Within MACE-MPA-0 (machine-learned potential), B1 hafnium(IV) carbide (-3% uniaxial strain along [001]) is found to have a lowest zone-centre optic mode frequency (negative when imaginary) of 372.2 cm⁻¹.